First-principles data

Calculations on CaCuGe2O6 (space group C2/c) with r2SCAN shifted to the HSE06 gap yield a direct absorption onset at α = 1 μm⁻¹ of 3.65 eV, a theoretical absorption threshold measured from the band-gap energy of 0.19 eV, a direct absorption onset at α = 10 μm⁻¹ of 3.79 eV, an optical absorption coefficient for vertical transitions at a wavelength of 589 nm of 0.00 per μm and an ideal solar cell efficiency for a 0.5 μm thick absorber with direct absorption only of 0.6 %.

Calculations on Sr₂Ca(BO₃)₂ (space group R-3m, No. 166) with r2SCAN shifted to the HSE06 gap yield a direct absorption onset at α = 1 μm⁻¹ of 6.38 eV, a theoretical absorption threshold measured from the band-gap energy of 1.16 eV, a direct absorption onset at α = 10 μm⁻¹ of 7.48 eV, an optical absorption coefficient for vertical transitions at a wavelength of 589 nm of 0.00 per μm and an ideal solar cell efficiency for a 0.5 μm thick absorber with direct absorption only of 0.0 %.

With r2SCAN shifted to the HSE06 gap, we obtain for Sr6N3Br2F (space group P-3m1) a direct absorption onset at α = 1 μm⁻¹ of 2.85 eV, a theoretical absorption threshold measured from the band-gap energy of 0.16 eV, a direct absorption onset at α = 10 μm⁻¹ of 3.31 eV, an optical absorption coefficient for vertical transitions at a wavelength of 589 nm of 0.00 per μm and an ideal solar cell efficiency for a 0.5 μm thick absorber with direct absorption only of 6.0 %.

With r2SCAN+rVV10 shifted to the HSE06 gap, we obtain for lithium scandium bromide (space group C2, No. 5) a direct absorption onset at α = 1 μm⁻¹ of 4.66 eV, a theoretical absorption threshold measured from the band-gap energy of 0.13 eV, a direct absorption onset at α = 10 μm⁻¹ of 4.75 eV, an optical absorption coefficient for vertical transitions at a wavelength of 589 nm of 0.00 per μm and an ideal solar cell efficiency for a 0.5 μm thick absorber with direct absorption only of 0.0 %.

Calculations on C₁₀H₇N₃S₂ (space group P2₁/m, No. 11) with r2SCAN+rVV10 shifted to the HSE06 gap yield a direct absorption onset at α = 1 μm⁻¹ of 3.76 eV, a theoretical absorption threshold measured from the band-gap energy of 0.48 eV, a direct absorption onset at α = 10 μm⁻¹ of 4.42 eV, an optical absorption coefficient for vertical transitions at a wavelength of 589 nm of 0.00 per μm and an ideal solar cell efficiency for a 0.5 μm thick absorber with direct absorption only of 0.8 %.

Calculations on K₃Sm₃HfS₈ (space group R-3m, No. 166) with r2SCAN+rVV10 shifted to the HSE06 gap (remark: 4f levels left out) yield a direct absorption onset at α = 1 μm⁻¹ of 3.41 eV, a theoretical absorption threshold measured from the band-gap energy of 0.63 eV, a direct absorption onset at α = 10 μm⁻¹ of 3.68 eV, an optical absorption coefficient for vertical transitions at a wavelength of 589 nm of 0.00 per μm and an ideal solar cell efficiency for a 0.5 μm thick absorber with direct absorption only of 2.1 %.

With r2SCAN+rVV10 shifted to the HSE06 gap, we obtain for SrTeCl₆ (space group R-3, No. 148) a direct absorption onset at α = 1 μm⁻¹ of 3.77 eV, a theoretical absorption threshold measured from the band-gap energy of 0.00 eV, a direct absorption onset at α = 10 μm⁻¹ of 3.83 eV, an optical absorption coefficient for vertical transitions at a wavelength of 589 nm of 0.00 per μm and an ideal solar cell efficiency for a 0.5 μm thick absorber with direct absorption only of 0.3 %.

Calculations on CdGaAlTeS₃ (space group P1, No. 1) with r2SCAN+rVV10 shifted to the HSE06 gap yield a direct absorption onset at α = 1 μm⁻¹ of 3.23 eV, a theoretical absorption threshold measured from the band-gap energy of 0.20 eV, a direct absorption onset at α = 10 μm⁻¹ of 3.72 eV, an optical absorption coefficient for vertical transitions at a wavelength of 589 nm of 0.00 per μm and an ideal solar cell efficiency for a 0.5 μm thick absorber with direct absorption only of 2.8 %.

With r2SCAN shifted to the HSE06 gap, we obtain for ordered Mg₀.₈₇₅Cd₀.₀₆₂₅Zn₀.₀₆₂₅O (space group P4/mmm, No. 123) a direct absorption onset at α = 1 μm⁻¹ of 5.77 eV, a theoretical absorption threshold measured from the band-gap energy of 1.21 eV, a direct absorption onset at α = 10 μm⁻¹ of 6.27 eV, an optical absorption coefficient for vertical transitions at a wavelength of 589 nm of 0.00 per μm and an ideal solar cell efficiency for a 0.5 μm thick absorber with direct absorption only of 0.0 %.

Calculations on Ba₂Cu₇(AsO₄)₆ (space group P-1, No. 2) with r2SCAN shifted to the HSE06 gap yield a direct absorption onset at α = 1 μm⁻¹ of 3.68 eV, a theoretical absorption threshold measured from the band-gap energy of 0.06 eV, a direct absorption onset at α = 10 μm⁻¹ of 4.05 eV, an optical absorption coefficient for vertical transitions at a wavelength of 589 nm of 0.00 per μm and an ideal solar cell efficiency for a 0.5 μm thick absorber with direct absorption only of 0.5 %.

Calculations on CsCuZnSe₂ (space group Cmme, No. 67) with r2SCAN+rVV10 shifted to the HSE06 gap yield a direct absorption onset at α = 1 μm⁻¹ of 3.37 eV, a theoretical absorption threshold measured from the band-gap energy of 0.33 eV, a direct absorption onset at α = 10 μm⁻¹ of 3.94 eV, an optical absorption coefficient for vertical transitions at a wavelength of 589 nm of 0.00 per μm and an ideal solar cell efficiency for a 0.5 μm thick absorber with direct absorption only of 1.8 %.

With r2SCAN+U shifted to the HSE06 gap, we obtain for Er₂Co(SO₄)₂(TeO₃)₂ (space group P-1, No. 2) (remark: 4f levels left out) a direct absorption onset at α = 1 μm⁻¹ of 5.22 eV, a theoretical absorption threshold measured from the band-gap energy of 0.45 eV, a direct absorption onset at α = 10 μm⁻¹ of 6.10 eV, an optical absorption coefficient for vertical transitions at a wavelength of 589 nm of 0.00 per μm and an ideal solar cell efficiency for a 0.5 μm thick absorber with direct absorption only of 0.0 %.

With r2SCAN shifted to the HSE06 gap, we obtain for RaMg₂OsH₈ (space group P4₂/mmc, No. 131) a direct absorption onset at α = 1 μm⁻¹ of 4.23 eV, a theoretical absorption threshold measured from the band-gap energy of 0.91 eV, a direct absorption onset at α = 10 μm⁻¹ of 5.07 eV, an optical absorption coefficient for vertical transitions at a wavelength of 589 nm of 0.00 per μm and an ideal solar cell efficiency for a 0.5 μm thick absorber with direct absorption only of 0.4 %.

With r2SCAN+rVV10 shifted to the HSE06 gap, we obtain for C14H9F5N2O2 (space group P21) a direct absorption onset at α = 1 μm⁻¹ of 4.87 eV, a theoretical absorption threshold measured from the band-gap energy of 0.00 eV, a direct absorption onset at α = 10 μm⁻¹ of 4.96 eV, an optical absorption coefficient for vertical transitions at a wavelength of 589 nm of 0.00 per μm and an ideal solar cell efficiency for a 0.5 μm thick absorber with direct absorption only of 0.0 %.

Calculations on Bi2Fe4O9 (space group Pbam) with r2SCAN+U shifted to the HSE06 gap yield a direct absorption onset at α = 1 μm⁻¹ of 3.72 eV, a theoretical absorption threshold measured from the band-gap energy of 0.13 eV, a direct absorption onset at α = 10 μm⁻¹ of 4.07 eV, an optical absorption coefficient for vertical transitions at a wavelength of 589 nm of 0.00 per μm and an ideal solar cell efficiency for a 0.5 μm thick absorber with direct absorption only of 0.5 %.

Calculations on Gd₇LuO₁₂ (space group I2₁2₁2₁, No. 24) with r2SCAN shifted to the HSE06 gap yield a direct absorption onset at α = 1 μm⁻¹ of 5.30 eV, a theoretical absorption threshold measured from the band-gap energy of 0.10 eV, a direct absorption onset at α = 10 μm⁻¹ of 5.92 eV, an optical absorption coefficient for vertical transitions at a wavelength of 589 nm of 0.00 per μm and an ideal solar cell efficiency for a 0.5 μm thick absorber with direct absorption only of 0.0 %.

Calculations on C₁₁H₂₀N₂O₂ (space group Pc, No. 7) with r2SCAN+rVV10 shifted to the HSE06 gap yield a direct absorption onset at α = 1 μm⁻¹ of 6.03 eV, a theoretical absorption threshold measured from the band-gap energy of 0.01 eV, a direct absorption onset at α = 10 μm⁻¹ of 6.21 eV, an optical absorption coefficient for vertical transitions at a wavelength of 589 nm of 0.00 per μm and an ideal solar cell efficiency for a 0.5 μm thick absorber with direct absorption only of 0.0 %.

With r2SCAN shifted to the HSE06 gap, we obtain for Ba₄La₂Ti₃Nb₂O₁₈ (space group R-3m, No. 166) a direct absorption onset at α = 1 μm⁻¹ of 4.00 eV, a theoretical absorption threshold measured from the band-gap energy of 0.17 eV, a direct absorption onset at α = 10 μm⁻¹ of 4.47 eV, an optical absorption coefficient for vertical transitions at a wavelength of 589 nm of 0.00 per μm and an ideal solar cell efficiency for a 0.5 μm thick absorber with direct absorption only of 0.0 %.

With r2SCAN shifted to the HSE06 gap, we obtain for Na3PO4 (space group Pmn21) a direct absorption onset at α = 1 μm⁻¹ of 6.90 eV, a theoretical absorption threshold measured from the band-gap energy of 1.13 eV, a direct absorption onset at α = 10 μm⁻¹ of 7.40 eV, an optical absorption coefficient for vertical transitions at a wavelength of 589 nm of 0.00 per μm and an ideal solar cell efficiency for a 0.5 μm thick absorber with direct absorption only of 0.0 %.

With r2SCAN shifted to the HSE06 gap, we obtain for bismuth orthoborate (space group Pna2₁, No. 33) a direct absorption onset at α = 1 μm⁻¹ of 4.88 eV, a theoretical absorption threshold measured from the band-gap energy of 0.06 eV, a direct absorption onset at α = 10 μm⁻¹ of 5.10 eV, an optical absorption coefficient for vertical transitions at a wavelength of 589 nm of 0.00 per μm and an ideal solar cell efficiency for a 0.5 μm thick absorber with direct absorption only of 0.0 %.

With r2SCAN+rVV10 shifted to the HSE06 gap, we obtain for C₇H₁₂Cl₃NO₄S (space group P-1, No. 2) a direct absorption onset at α = 1 μm⁻¹ of 4.00 eV, a theoretical absorption threshold measured from the band-gap energy of 0.06 eV, a direct absorption onset at α = 10 μm⁻¹ of 4.68 eV, an optical absorption coefficient for vertical transitions at a wavelength of 589 nm of 0.00 per μm and an ideal solar cell efficiency for a 0.5 μm thick absorber with direct absorption only of 0.0 %.

Calculations on C₇H₅ClN₂O₃ (space group P2₁/c, No. 14) with r2SCAN+rVV10 shifted to the HSE06 gap yield a direct absorption onset at α = 1 μm⁻¹ of 3.56 eV, a theoretical absorption threshold measured from the band-gap energy of 0.01 eV, a direct absorption onset at α = 10 μm⁻¹ of 3.58 eV, an optical absorption coefficient for vertical transitions at a wavelength of 589 nm of 0.00 per μm and an ideal solar cell efficiency for a 0.5 μm thick absorber with direct absorption only of 1.0 %.

With r2SCAN shifted to the HSE06 gap, we obtain for Sc(SO₄)Cl (space group P4/nmm, No. 129) a direct absorption onset at α = 1 μm⁻¹ of 6.18 eV, a theoretical absorption threshold measured from the band-gap energy of 0.34 eV, a direct absorption onset at α = 10 μm⁻¹ of 6.30 eV, an optical absorption coefficient for vertical transitions at a wavelength of 589 nm of 0.00 per μm and an ideal solar cell efficiency for a 0.5 μm thick absorber with direct absorption only of 0.0 %.

With r2SCAN+rVV10 shifted to the HSE06 gap, we obtain for C7H8N2 (space group I-4) a direct absorption onset at α = 1 μm⁻¹ of 4.64 eV, a theoretical absorption threshold measured from the band-gap energy of 0.02 eV, a direct absorption onset at α = 10 μm⁻¹ of 4.69 eV, an optical absorption coefficient for vertical transitions at a wavelength of 589 nm of 0.00 per μm and an ideal solar cell efficiency for a 0.5 μm thick absorber with direct absorption only of 0.0 %.